DFT results

DFT-PBEsol run on ordered Hf0.5Zr0.5O2 in P21/m, under biaxial strain of +2% in the (001) plane finished: hole mass (harmonic mean over directions) = 1.211 m_e, energy relative to the unstrained cell = 7.196 meV/atom, mean in-plane stress, positive in tension = 5.307 GPa